We ran r2SCAN+rVV10 on CoMnSe2 (Cm) and found that its crystallographic density D_x is 5.48 g cm⁻³, its formation energy ΔE_cp relative to the most competing phases is 79 meV atom⁻¹ and its cohesive energy of the solid is 4.00 eV atom⁻¹.